Computed values

Compound	System	Method	Remark	Result
one added water molecule (whole or as two hydroxyls) in amorphous Ga-Zn oxide (Ga:Zn = 2:1)	at a site beside a void where it rests at charge 0 as two hydroxyls, with O bonded to Ga at 1.88 Å, Ga at 1.95 Å, and O bonded to Ga at 1.83 Å, Fermi level at the conduction band minimum, against water vapour	HSE06	a learned potential made the glass; not checked against measurements, and a related check on crystals missed; without dispersion; one site in one model; includes a lasting rearrangement of the glass	charged-state formation energy (q = 0) -0.82 eV
cyclo[C(CH₂CH₃)CH₂CH₂CH₂CH₂]* on Ru(10-15)	-	optB88-vdW//rev-vdW-DF2	the same calculation in rev-vdW-DF2 missed its lab check	reaction energy of formation from gaseous CH₄ and gaseous H₂ 3.87 eV
SiN(CH₃)₂ on the (111) surface of molybdenum	-	rev-vdW-DF2	this method missed its lab check	formation energy relative to CH₄(g), NH₃(g), SiH₄(g) and H₂(g) -0.98 eV
O_i in low-density a-InGaZnO₄ (ρ = 5.24 g/cm³)	at a site where it rests at charge 0 as a peroxide ion, with O bonded to Ga at 1.87 Å, Zn at 2.11 Å, and O bonded to Ga at 1.91 Å, In at 2.54 Å, Fermi level at the conduction band minimum, against ½O2	DD-PBE0	a learned potential made the glass; not checked against measurements, and a related check on crystals missed; one site in one model	charged-state formation energy (q = 0) 1.23 eV; charged-state formation energy (q = -2) -2.24 eV
SiHCl₂/NiSi(111) (Ni/Si termination, acac precoverage 1.9 × 10¹⁴ cm⁻²)	1.54 nm² cell, acac: acetylacetonate	r²SCAN+rVV10//rev-vdW-DF2	the same calculation in rev-vdW-DF2 missed its lab check on clean surfaces	energy of formation from HCl(g), SiH₄(g) and H₂(g) -2.67 eV
CH₃CHCH–TiSi₂(131) adsorption system (Strukturbericht C54 substrate, Si/Ti termination, Miller indices in the a < b < c setting)	-	optB88-vdW//rev-vdW-DF2	the same calculation in rev-vdW-DF2 missed its lab check	reaction energy of formation from gaseous CH₄ and gaseous H₂ 1.71 eV
CH₂ on F-precovered Ir(111) (13.6 F/nm²)	slab area 1.03 × 10⁻¹⁴ cm² per cell	optB88-vdW//rev-vdW-DF2	the same calculation in rev-vdW-DF2 missed its lab check on clean surfaces	reaction energy of formation from gaseous CH₄ and gaseous H₂ 0.55 eV
Al(iPr-amd) adsorbed on Al-terminated θ-CuAl2(001)	iPr-amd: N,N'-diisopropylacetamidinate	RPBE//rev-vdW-DF2	the same calculation in rev-vdW-DF2 missed its lab check	reaction energy to form it from solid aluminum and gaseous CH₄, NH₃ and H₂ 8.57 eV
F interstitial in amorphous In-Zn-O (In:Zn = 1:5)	site where it relaxes to a fluoride ion in the -1 charge state, d(F–Zn) = 2.07, 2.10, 2.31 Å, E_F = E_C, μ_F = ½E(F₂)	HSE06 (relaxed in HSE06)	a learned potential made the glass; not checked against measurements; one site in one model	charged-state formation energy (q = -1) -2.51 eV
SiCl on the (0001) surface of cobalt	-	r²SCAN+rVV10//rev-vdW-DF2	the same calculation in rev-vdW-DF2 missed its lab check; some starts fell apart, so it may be short-lived	energy of formation from SiH₄(g), HCl(g) and H₂(g) -1.75 eV
Rh(CH3NC(CH3)NCH2)(CO)2 adsorbed on Rh(111) precovered with 23.5 B per nm²	slab area 1.57 × 10⁻¹⁴ cm² per cell	RPBE//rev-vdW-DF2	the same calculation in rev-vdW-DF2 missed its lab check on clean surfaces; the surface itself rearranges; the layer rearranges into a lower form than its reference; an adsorbed state may be short-lived; the search may have missed a lower arrangement of the layer	formation energy (reference states: Rh(s), CH₄(g), NH₃(g), H₂O(g), H₂(g)) 8.60 eV
Al(CH3)2Cp adsorbed on Al-terminated Al3Ta(110)	-	optB88-vdW//rev-vdW-DF2	the same calculation in rev-vdW-DF2 missed its lab check; some starts fell apart, so it may be short-lived	formation energy (against Al(CH3)2Cp(g)) -1.47 eV; formation energy w.r.t. Al(s) + CH₄(g) + H₂(g) 5.37 eV
F on O's site in amorphous In-Ga-Zn oxide (In:Ga:Zn = 2:1:2)	at an O site originally bonded to Ga at 1.78 Å, Ga at 1.91 Å, In at 2.15 Å, Fermi level at the conduction band minimum, against ½F2 and ½O2	DD-PBE0	a learned potential made the glass; not checked against measurements; one site in one model	charged-state formation energy (q = +1) -0.80 eV; charged-state formation energy (q = -1) 0.88 eV
CH3N(CH3)CH2CN(CH3)CH3 adsorbed on Al/Ni-terminated NiAl(110)	-	optB88-vdW//rev-vdW-DF2	the same calculation in rev-vdW-DF2 missed its lab check	energy of formation from CH₄(g), NH₃(g) and H₂(g) 5.25 eV
one H atom captured in an O vacancy in a-InGaZnO_x (In:Ga:Zn = 10:1:1)	mean over sites, Fermi level at the conduction band minimum, against ½O₂ and ½H₂	DD-PBE0	a learned potential made the glass; not checked against measurements	charged-state formation energy (q = +1) 3.00 eV
CH₃CH adsorbed on the N-terminated (10-11) surface of ε-TaN	-	rev-vdW-DF2	this method missed its lab check	reaction energy of formation from gaseous CH₄ and gaseous H₂ 0.56 eV
substitutional F at the O site in a-InGaZnO with In:Ga:Zn = 1:1:4	site: O, original coordination: 2 Ga (1.84, 1.88 Å) + 2 Zn (2.02, 2.25 Å), Fermi level: CBM, reference states: ½F₂ and ½O₂	DD-PBE0	a learned potential made the glass; not checked against measurements; one site in one model; includes a lasting rearrangement of the glass	charged-state formation energy (q = +1) -0.52 eV; charged-state formation energy (q = -1) 0.50 eV